Q: What does PBE+D3(BJ) give for the point defect V_Ti× in TiSn2S4Se2 (P-3m1) (36-atom supercell, elemental reference states)?
A: The formation enthalpy is 7.02 eV.

Task: estimate the optB88-vdW result for the point defect V_Ge× (site 11 of 11) in Ge11Si (P1) (24-atom cell, Si-rich growth conditions) (remark: doubtful).
Answer: formation enthalpy 1.96 eV

Task: estimate the PBEsol+D3(BJ) result for the point defect V_H× in cubic perovskite RbMgH3 (40-atom supercell, elemental reference states) (remark: doubtful: it includes the strain energy of another functional's geometry).
Answer: formation enthalpy 1.78 eV

Q: What does PBEsol give for the point defect As_P× (site 1 of 4) in Ga4AlP4As (Cm) (30-atom supercell, elemental reference states)?
A: The formation enthalpy is 0.24 eV.

Task: estimate the PET-OMat-S (machine-learned potential) result for the point defect V_Co× in PtCo2Si6 (Immm) (36-atom supercell, elemental reference states).
Answer: formation enthalpy 2.84 eV

Task: estimate the r²SCAN+D3(BJ) result for a neutral O interstitial in TaMo3S8 (Pmm2) (24-atom cell, from the pure elements).
Answer: formation enthalpy -0.08 eV

Q: What does MACE-MPA-0 (machine-learned potential) give for the point defect As_i× in Ga2AsSb (P3m1) (36-atom supercell, elemental reference states)?
A: The formation enthalpy is 1.63 eV.

Q: What does MACE-MPA-0 (machine-learned potential) give for the point defect Si_Sn× in SnSiO4 (I41/amd) (36-atom supercell, elemental reference states)?
A: The formation enthalpy is 0.13 eV.

Task: estimate the TPSS result for the point defect Se_S× (site 2 of 4) in Be2Zn3S4Se (R3m) (40-atom supercell, elemental reference states) (remark: doubtful: it includes the strain energy of another functional's geometry).
Answer: formation enthalpy 0.56 eV

Q: What does TPSS give for the point defect V_Ga× (site 2 of 3) in GaAlSb2 (P3m1) (36-atom supercell, elemental reference states) (remark: doubtful: it includes the strain energy of another functional's geometry)?
A: The formation enthalpy is 1.87 eV.

Task: estimate the r²SCAN result for the point defect V_Hg× in CsCl-type LiHg (32-atom cell, Hg-rich growth conditions) (remark: doubtful: it includes the strain energy of another functional's geometry).
Answer: formation enthalpy 0.85 eV

Task: estimate the PBE+D3(BJ) result for the point defect V_Sb× in BiSbTe3 (R3m) (35-atom supercell, elemental reference states) (remark: doubtful).
Answer: formation enthalpy 1.67 eV

Task: estimate the PET-OMat-S (machine-learned potential) result for a neutral Sr vacancy in SrLaGaO4 (Imm2) (under -1.5% of biaxial strain in the (100) plane, 35-atom cell, from the pure elements).
Answer: formation enthalpy 7.55 eV

Q: What does r²SCAN give for the point defect Vac_V× in C15 Laves phase TaV2 (24-atom cell, Ta-rich growth conditions)?
A: The formation enthalpy is 2.59 eV.

Task: estimate the MACE-MPA-0 (machine-learned potential) result for the point defect Si_C× (site 5 of 6) in SnSi5C6 (P3m1) (48-atom supercell, elemental reference states).
Answer: formation enthalpy 3.40 eV

Task: estimate the PBEsol result for the point defect O_i× in Sn3GeO8 (Immm) (24-atom supercell, elemental reference states).
Answer: formation enthalpy 2.20 eV

Task: estimate the optB86b-vdW result for the point defect V_Se× (next to 3 Mo) in WMoSe4 (P-6m2) (-1.2% biaxial (0001) strain, 24-atom supercell, elemental reference states) (remark: doubtful: it includes the strain energy of another functional's geometry).
Answer: formation enthalpy 2.76 eV

Task: estimate the PBEsol result for the point defect V_Cd× in MgCdSn2O6 (R3) (40-atom supercell, elemental reference states).
Answer: formation enthalpy 5.71 eV

Task: estimate the LDA result for the point defect V_Ti× in ZrTiSi4 (Amm2) (30-atom supercell, elemental reference states) (remark: doubtful: it includes the strain energy of another functional's geometry).
Answer: formation enthalpy 3.19 eV

Task: estimate the PBE result for the point defect V_Ta× (site 1 of 5) in TaC (P3m1) (30-atom cell, C-rich growth conditions).
Answer: formation enthalpy 3.77 eV

Q: What does r²SCAN give for the point defect V_Si× (site 2 of 2) in Si2SnGeO8 (Cmm2) (24-atom supercell, elemental reference states)?
A: The formation enthalpy is 14.59 eV.

Q: What does PBEsol give for a neutral Cu interstitial in Ge2Si5 (Imm2) (28-atom cell, Si-rich)?
A: The formation enthalpy is 1.15 eV.

Task: estimate the LDA result for the point defect Al_i× in TiNbAlC (P-3m1) (32-atom supercell, elemental reference states).
Answer: formation enthalpy 1.76 eV

Task: estimate the SevenNet-0 (machine-learned potential) result for the point defect C_i× in SiC (Imm2) ((110) biaxial strain ε = -3%, 32-atom cell, C-rich limit).
Answer: formation enthalpy 4.37 eV

Q: What does MACE-MPA-0 (machine-learned potential) give for the point defect H_i× in Si4CGe3 (Amm2) (32-atom supercell, elemental reference states)?
A: The formation enthalpy is -0.68 eV.

Task: estimate the PBEsol result for a neutral Nb vacancy in Nb2CN (R-3m) (28-atom cell, from the pure elements) (remark: doubtful: it includes the strain energy of another functional's geometry).
Answer: formation enthalpy 2.76 eV

Q: What does r²SCAN give for the point defect Hf_Cu× in MoSi2-type Hf2Cu (I4/mmm) ((001) biaxial strain ε = -1%, 27-atom cell, Cu-rich limit) (remark: doubtful: it includes the strain energy of another functional's geometry)?
A: The formation enthalpy is 3.24 eV.

Task: estimate the r²SCAN result for the point defect B_Al× in AlBN2 (P3m1) (36-atom supercell, elemental reference states) (remark: doubtful: it includes the strain energy of another functional's geometry).
Answer: formation enthalpy 0.28 eV

Task: estimate the PBE result for the point defect V_S× in Li8SeS3 (Pm-3m) (48-atom supercell, elemental reference states).
Answer: formation enthalpy 4.71 eV

Q: What does PBE give for the point defect Sb_Ga× (next to 4 Sb) in Ga3AsSb2 (I-4m2) (30-atom supercell, elemental reference states) (remark: doubtful: it includes the strain energy of another functional's geometry)?
A: The formation enthalpy is 2.24 eV.

Q: What does PBEsol give for the point defect O_i× in HfMoN2 (P-6m2) (36-atom supercell, elemental reference states) (remark: doubtful)?
A: The formation enthalpy is -0.44 eV.

Q: What does PBE give for a neutral Se vacancy in a sheet of Al2SeS (36-atom cell, from the pure elements) (remark: doubtful: it includes the strain energy of another functional's geometry)?
A: The formation enthalpy is 2.63 eV.